TiSiO₄ [F-43m], nitrogen replacing oxygen / r²SCAN with HSE06 band edges / (+/0) thermodynamic transition level above the valence band edge 1.27 eV / donor ionization energy (+/0) 4.59 eV / acceptor ionization energy (0/−) 3.04 eV / (0/−) thermodynamic transition level below the conduction band edge 2.82 eV